According to LDA, B2Cl3I3 in Pm has a wavenumber of the lowest-lying optical phonon at the Brillouin zone centre (negative if imaginary) of 23.89 cm-1.
According to MS2, Lu$_{2}$PtAl$_{3}$ in R$\bar{3}$m (lattice parameters set to La$_{2}$PtAl$_{3}$ values) has a calculated VBM–CBM gap of 0.00 eV.
At the PET-OMAD-S (machine-learned potential) level, Ag$_{2}$S in P2$_{1}$2$_{1}$2$_{1}$ shows a modulus of rigidity (Hill average) of 17.66 GPa, an isotropic Young's modulus in the Voigt–Reuss–Hill (VRH) scheme of 49.74 GPa, a Hill-averaged Poisson ratio of 0.409, a polycrystalline longitudinal elastic wave velocity v$_{l}$ of 3.803 km/s, a transverse elastic wave velocity in the polycrystal of 1.495 km/s and a θ$_{D}$ from elastic constants of 194.8 K. Experimentally, Ag2S (α, monoclinic, P21/c) has a Debye temperature of 70 K.
At the HSE06+BSE level, Ca2PbBr6 in C2/m shows an exciton binding energy (lowest direct state) of 0.640 eV, an excitation energy of the lowest-lying bright excitonic state of 3.724 eV and an index of refraction at 589 nm (excitons included) of 2.175.
At the r²SCAN level, ordered Zn$_{1.5}$Cd$_{0.5}$AlPN$_{4}$ in P1 shows an atomic volume of 10.8 Å³ per atom.
According to LDA, Sc$_{3}$PtZn$_{3}$Si$_{2}$ in P$\bar{6}$2m has a near-Fermi-level density of states (DOS, window half-width ≈ 0.2 eV) of 0.417 states/eV per atom.
According to GGA-PBEsol, SbB$_{3}$P$_{2}$As$_{2}$ in P3m1 (lattice parameters set to AlB$_{3}$P$_{2}$As$_{2}$ values) has a calculated VBM–CBM gap of 0.00 eV.
At the r²SCAN level, ZrNb2Si6 in C222 shows a density of 5.415 g/cm³, a mean NN distance of 2.596 Å, a lattice parameter a of 4.884 Å, a lattice parameter b of 8.383 Å, a lattice constant c of 6.675 Å and an average nearest-neighbor distance at the 10-coordinate Nb site of 2.738 Å.